BaAlNbO5 [C2/c], O vacancy, site 8f at 0.2 0.43 0.9, in the growth that favours it most by r²SCAN with HSE06 band edges (remark: further charges may be stable) -> formation energy with Fermi level at valence band top (charge +2) -6.41 eV, formation energy with Fermi level at valence band top (charge +1) -2.71 eV